{"formula": "clean NiSi(010) surface (indexed in Pnma with b as the shortest axis)", "case": "surface Ni atom (bonded to 4 Si, and to 2 C of the adsorbate; 0.2 Å above the adsorbate-free surface's top heavy atom) beside intact adsorbed benzene, coverage 0.89 per nm²", "xc": "PBEsol ΔSCF on r²SCAN+rVV10 geometries", "remark": "its lab check passed, but had no case like this; the thin slab distorts; the surface is metastable, as it has a lower form", "core-level Ni 2p3/2 binding-energy shift (relative to the substrate's own line) [eV]": -0.53}